First-principles data

* CsCdBr3 (P63/mmc): the static χ⁽²⁾, static, by perturbation theory static SHG coefficient d for parallel polarizations in the optimal direction 0.00 pm/V, static powder SHG coefficient 0.00 pm/V